- Al2AsSb (P-4m2), Al-site Fe, alloy with an ordered atomic arrangement: r2SCAN+rVV10 with HSE06 band edges (remark: spin-orbit coupling matters here, and is left out; less sure for a partly filled d or f shell; this method missed its lab check) transition level above valence band (0/-1) 0.87 eV, transition level below conduction band (0/-1) 0.46 eV
- interstitial La atom in borosilicate glass with a B:Si ratio of 4:15, lowest-energy site per supercell, averaged over supercells: DD-PBE0 on r2SCAN geometries (remark: not checked against measurements; the glass is a bond-switching model) transition level above valence band (+3/+2) 5.06 eV, transition level above valence band (+2/+1) 5.07 eV